Task: estimate the TASK result for an O vacancy near the o-Hf$_{0.5}$Zr$_{0.5}$O$_2$(100)/a-Al$_2$O$_3$ interface (0.0 Å into the a-Al$_2$O$_3$ from interface 1) (remark: one site in one model; shallow levels aren't counted; a lower structure may be missing).
Answer: stable charge with the Fermi level at the VBM of orthorhombic Hf0.5Zr0.5O2 2 e and stable charge with the Fermi level at the CBM of orthorhombic Hf0.5Zr0.5O2 -1 e